First-principles data

| crystal | case | theory | calculated band gap E_g (at the transition state) [eV] |
|---|---|---|---|
| polar Pca2₁ phase of ZrO2 with 6.25 cat.% Bi and compensating vacancies on 1.56% of O sites | zero external stress, single Zr30Bi2O63 SQS cell, concerted ferroelectric switching via tetragonal geometry | HSE06 on r²SCAN+rVV10 geometries | 3.51 |